Computed values

r²SCAN run on orthorhombic MgEuSi (No. 62) finished: heat of formation = -0.51 eV atom⁻¹
r²SCAN run on NbRhAs2 (Pnma) finished: heat of formation = -0.65 eV atom⁻¹
r2SCAN+U run on trigonal CoSbAsO6 (No. 163) finished: heat of formation = -1.48 eV atom⁻¹
r²SCAN run on tetragonal AmAlSrO4 (No. 107) finished: heat of formation = -3.23 eV atom⁻¹
r²SCAN run on cubic Mn5Se8 (No. 216) finished: heat of formation = -0.73 eV atom⁻¹
r²SCAN run on Mn4Pd5Pt4 (I4/m) finished: heat of formation = -0.47 eV atom⁻¹
r²SCAN run on orthorhombic Cu3Er2CsS5 (No. 63) finished: heat of formation = -1.46 eV atom⁻¹
r²SCAN run on hexagonal Sn3Ag2Ba (No. 191) finished: heat of formation = -0.29 eV atom⁻¹